DFT results

Q: What does r2SCAN give for an O atom (bonded to 1 In, 1 Ga and 1 Zn; 2.66 Å from the defect) at an O vacancy holding one H (charge -1; as H on metal; the missing O was bonded to 2 In and 1 Ga; nearest metals Ga at 1.9 Å, In at 2.0 Å, In at 2.2 Å, Zn at 3.3 Å and Zn at 3.4 Å) in low-density amorphous InGaZnO4 (4.75 g/cm³) (remark: such values missed their lab check; a learned potential made the glass; the structure isn't a minimum in HSE06; metals trap two of the electrons, and in HSE06 such forms are almost never as stable as charge +1)?
A: The ¹⁷O NMR quadrupolar coupling parameter C_Q is 5.43 MHz and the η (EFG) is 0.29.

Task: estimate the r²SCAN+rVV10 result for H2 adsorbed on Si(100)-(2×1), with one H on each dimer atom, carrying the product of MoO2Br2 → MoOBr2(H)* + O* (with what it took from the surface in brackets) (1.18 nm² cell).
Answer: shortest H_mol···H_surf contact 2.45 Å

Task: estimate the RPBE//rev-vdW-DF2 result for the surface reaction CH3CH2C_ads → CH3CHC_ads + H_ads on single-crystal Rh(111).
Answer: transition-state energy relative to the adsorbed reactant 0.95 eV

Task: estimate the LAK + Boltzmann transport result for Cl/NiSi2(111), Si-terminated, CaF2-type substrate, one adsorbed Cl atom per cell (cut with its top layer 0.78 Å above the next (Ni) layer, 151 Å² surface cell) (remark: the same calculation in r2SCAN missed its lab check on pure metals).
Answer: 1 − p, with p the Fuchs specularity parameter (0 for specular reflection) 0.551, thickness-normalized surface resistivity contribution, Δρ·t per surface, thick film 17.26 μΩ cm nm, diffuse electron scattering cross section per defect 6.1 Å² and defect-induced increase in the resistivity-thickness product, scaled to a defect density of 1 nm⁻² 1.92 μΩ cm nm

Q: What does HSE06 give for a Si-site vacancy in zirconium(IV) silicate (ZrSiO4) (I41/amd) (charge -1, spin 1/2, about C1 symmetry, nucleus: O with 1 Si at 1.63 Å and 2 Zr at 2.17 to 2.23 Å, 2.67 Å from the atom with the most spin) (remark: the state is in doubt)?
A: The site-projected net spin of p character (PAW sphere) is 0.014 electrons.

Task: estimate the r²SCAN with semicore states result for an In atom (bonded to 5 O at 2.09 to 2.17 Å) in In-Ga-O in the amorphous phase (In:Ga at. ratio 1:2) (defect-free, quenched sample 2) (remark: such values missed their lab check, which had only other elements; a learned potential made the glass).
Answer: ¹¹⁵In C_Q 136 MHz

Q: What does rev-vdW-DF2 give for the surface reaction CHNH2_ads → CNH2_ads + H_ads on single-crystal Co(0001) (remark: this method missed its lab check; the program warned about an electronic state)?
A: The transition-state energy relative to the adsorbed reactant is 0.11 eV.

Task: estimate the r²SCAN on HSE06 geometries result for Mg on Si's site in 4H-SiC (P63mc) (4H polytype, charge +1, spin 3/2, on the quasi-cubic site of Si, about C3v symmetry, nucleus: C with 4 Si at 1.90 to 1.92 Å, 3.15 Å from the atom with the most spin).
Answer: N↑ − N↓ in the atom's Voronoi cell 0.065 electrons

Q: What does DD-RSH-CAM give for interstitial Si in wurtzite beryllium monoxide (P63mc) (remark: a lower state may be missing; not converged with the cell's size; a charge may not be stable; the host's gap may be too wide; this method missed its lab check)?
A: The E(2−/3−) - E_VBM is 8.71 eV, the E_CBM - E(2−/3−) is 2.96 eV, the E(3−/4−) - E_VBM is 8.73 eV and the E_CBM - E(3−/4−) is 2.94 eV.

Q: What does binary-encounter-Bethe (BEB) theory on Hartree-Fock orbitals with an ωB97M-V threshold give for gaseous SeH(vinyl) (name: hydrido(vinyl)selenium) (remark: not checked against measurements)?
A: The peak total electron-impact ionisation cross-section is 9.33 Å² and the incident electron energy at maximum ionization cross section is 66 eV.

Q: What does optB88-vdW//rev-vdW-DF2 give for Si2H6 on F/Ir(111) at an F precoverage of 13.6 atoms/nm² (1.03 nm² cell) (remark: the same calculation in rev-vdW-DF2 missed its lab check on clean surfaces; an adsorbed state may be short-lived; it may split as it lands)?
A: The energy of adsorption (negative = exothermic) is -2.70 eV.

Task: estimate the r2SCAN result for Ti substituting for Al at the (101)[010] symmetric tilt grain boundary in θ-CuAl2 (1.08 solute atoms per nm²) (remark: not checked against measurements; a lower structure of the clean boundary exists).
Answer: minimum E_seg with respect to an equivalent bulk CuAl2 site (negative if bound) -0.12 eV

Q: What does r²SCAN on r²SCAN+rVV10 geometries give for a surface O atom (bonded to Mo of the adsorbate; 3.0 Å above the adsorbate-free surface's top heavy atom) beside reacted MoF6 (split into F5MoO (with O from the slab, on Ti) and F (on Ti)) on hydroxylated anatase TiO2(001), with 4.7 terminal OH per nm² (coverage 0.78 per nm²) (remark: the real surface's full reconstruction is left out; other products may be lower; less sure, as electrons probably drifted into a level that the hole pulls down)?
A: The final-state Bader charge of O, including the core-hole charge is -0.42 e.

Q: What does ωB97M-V//ωB97X-D3(BJ) give for the gas-phase ion-pair formation e⁻ + V(O)Me3 → V(O)Me2⁻ + CH3⁺ + e⁻ (remark: not checked against measurements; unsure, as CCSD(T) disagrees)?
A: The thermochemical threshold E_th(0 K) is 10.40 eV.

Q: What does r²SCAN on r²SCAN+rVV10 geometries give for one CH4 molecule in amorphous silicon oxycarbide with 9% C and no H (modelled as Si42C10O64) (remark: not checked against measurements; the glass is a bond-switching model)?
A: The 5-cell median of the bottleneck energy on the easiest permeation path through the glass, relative to the permeant in vacuum is 1.44 eV and the 5-cell median of the bottleneck energy on the easiest diffusion path through the glass, relative to the most stable site is 1.54 eV.

Q: What does PBEsol on HSE06 geometries give for interstitial O (charge 0; 0.5 Å into the 4H-SiC from the interface at the C face (000-1) of 4H-SiC; nearest its centre are O at 0.0 Å, C at 1.4 Å and Si at 1.6 Å) in a stack of 4H-SiC with a nitrided SiO2 dielectric on its polar faces (remark: atoms' shifts narrowly missed their lab check; one small model of the interface; a lower structure may be missing)?
A: The change in initial-state O 1s binding energy caused by the defect at one atom 2.7 Å from its centre is -0.11 eV, the change in initial-state Si 2p binding energy caused by the defect at one atom 2.7 Å from its centre is -0.13 eV, the change in initial-state Si 2p binding energy caused by the defect at one atom 2.8 Å from its centre is 0.04 eV, the change in initial-state C 1s binding energy caused by the defect at one atom 2.9 Å from its centre is 0.16 eV, the change in initial-state C 1s binding energy caused by the defect at one atom 3.0 Å from its centre is 0.25 eV and the change in initial-state Si 2p binding energy caused by the defect at one atom 3.0 Å from its centre is 0.15 eV.